| crystal | space group | case | method | remark | result |
|---|---|---|---|---|---|
| ordered Mg$_{0.25}$Zn$_{0.75}$Se$_{0.25}$Te$_{0.75}$ | Cm, monoclinic | (010) facet, 6.4 Å film | r2SCAN | - | calculated minimum direct band gap 2.658 eV |
| Sn$_{3}$In | - | thin (0001)-oriented layer, about 11 Å thick, with Pb for the outermost In | r2SCAN | doubtful | density of states N(E) averaged over approximately E$_{F}$ ± 0.2 eV 0.614 states/eV per atom |
| Sn$_{2}$Ir$_{2}$Ba | P4/nmm, tetragonal | - | r2SCAN | - | lattice parameter a 4.589 angstrom; unit-cell parameter c 11.05 angstrom; density ρ 10.84 g cm⁻³; mean distance to the closest neighbouring atom 2.850 angstrom; shortest nearest-neighbor distance 2.674 angstrom |
| Rh$_{2}$CsAs$_{2}$ | I4/mmm, tetragonal | - | PBEsol+DMFT | - | largest lasting magnetic moment of any d shell in the paramagnetic regime 0.038 Bohr magnetons; maximum short-time (τ = 0) d-shell moment 1.223 Bohr magnetons; effective mass enhancement 1.059 |
| SnZrSe$_{2}$S$_{2}$ | P$\bar{4}$, tetragonal | V$_{Sn}$[0] (next to 4 S), 24-atom cell, from the pure elements | r2SCAN | - | ΔE$_{f}$ 3.35 eV |
| ordered Sn$_{0.5}$Ge$_{0.25}$Si$_{0.25}$ | I2$_{1}$2$_{1}$2$_{1}$, orthorhombic | - | PBEsol | - | bulk modulus K 56 GPa |
| Zn$_{2}$Ni$_{3}$Zr | P$\bar{3}$m1, trigonal | In$_{Zn}$ (next to 8 Ni), 25% In | WC | - | density of states N(E) averaged over approximately E$_{F}$ ± 0.4 eV 0.632 states/eV per atom |
| rhombohedral perovskite CuLaO$_{3}$ | - | Sb$_{Cu}$, 1 in 8 | LDA | - | density of states N(E) averaged over approximately E$_{F}$ ± 0.4 eV 0.292 states/eV per atom |
| La$_{6}$CSb$_{2}$ | - | thin (111)-oriented layer, about 12 Å thick (on the ordered crystal's own axes), with Gd for the outermost La | PBEsol | - | density of states N(E) averaged over approximately E$_{F}$ ± 0.2 eV 1.367 states/eV per atom; spin polarization near the Fermi level -19.03 %; maximum local spin moment 6.857 Bohr magnetons |
| CoNb | P6$_{3}$/mmc, hexagonal | (10$\bar{1}$0) facet, 8.6 Å film | BEEF-vdW | - | vacuum work function 4.52 eV |
| Y$_{2}$PTe | R3m, rhombohedral | S$_{P}$, 14.3% S | optB88-vdW | - | density of states N(E) averaged over approximately E$_{F}$ ± 0.4 eV 0.432 states/eV per atom |
| AuCoO2 | R-3m | (11-20) surface, 10.0 Å film | HSE06 | - | maximum local spin moment 2.904 Bohr magnetons |